Compound  System  Method  Remark  ¹⁷O C_Q [MHz]
InGaZnO4 in a low-density amorphous state at 5.53 g/cm³  O atom (bonded to 2 In and 1 Zn at 1.92 to 2.08 Å), defect-free, quenched sample 4  r2SCAN with semicore states  such values missed their lab check; a learned potential made the glass  -4.58